Computed values

* LiAgB2S4 (space group I-4): PBEsol hole mass (harmonic mean over directions) 0.973 m_e, shear modulus (Hill average) 37.12 GPa, Young's modulus (Hill average) 97.74 GPa, highest zone-centre vibration of the computed cell 670.7 cm⁻¹, energy of mixing from LiBS2 and AgBS2 in the I-42d structure -2.260 meV/atom, Poisson's ratio (Hill average) 0.316
* ZrSnC2 (space group P3m1): LDA (remark: doubtful: it includes the strain energy of another functional's geometry) formation energy 0.33 eV/atom
* PdAuO2 (space group R-3m): HSE12 density of states within about 0.2 eV of the Fermi level 0.396 states/eV per atom, mean Fermi velocity 5.692 10⁵ m/s
* Mo2PtRh (space group Cmmm): SCAN calculated band gap 0.00 eV